rock-salt vanadium nitride (Fm3̄m, #225) by WC -> density of states within about 0.4 eV of the Fermi level 0.832 states/eV per atom
Ga₄N₂AsSb (Pmm2, #25) by r2SCAN meta-GGA -> density of states within about 0.4 eV of the Fermi level 0.173 states/eV per atom, highest zone-centre vibration of the computed cell 603.8 cm⁻¹
VW (Pm-3m) by DFT-LDA -> density of states within about 0.4 eV of the Fermi level 0.816 states/eV per atom
IrRuO4 (P-421m), 2 + 2 superlattice by HISS -> density of states within about 0.4 eV of the Fermi level 0.288 states/eV per atom
Ca₄SnP (P4/mmm, #123) by r2SCAN meta-GGA -> density of states within about 0.4 eV of the Fermi level 0.358 states/eV per atom, highest zone-centre vibration of the computed cell 219.6 cm⁻¹
Ti₃MoCu₂ (P4/mmm, #123) by r²SCAN+rVV10 -> density of states within about 0.4 eV of the Fermi level 1.063 states/eV per atom
ordered Sn₂Te₂Se₀.₅S₀.₅ (P2/m, #10) by DFT-LDA -> density of states within about 0.4 eV of the Fermi level 0.467 states/eV per atom, shear modulus (Hill average) 14.60 GPa, Young's modulus (Hill average) 39.36 GPa, highest zone-centre vibration of the computed cell 175.9 cm⁻¹, Poisson's ratio (Hill average) 0.348